Simulation summary

When an atomic O adsorbate on the (111)-oriented surface of Co (Fm-3m) (unreconstructed stepped (332) surface, 11.3 Å wide terraces, close-packed B steps with triangular microfacets, O adsorbed in hcp hollows at the terrace center every 7.3 Å parallel to the step, each bound to 3 terrace Co) is calculated with PBEsol (remark: converged only to about 0.04 eV), the ΔΦ relative to the clean surface is 0.09 eV.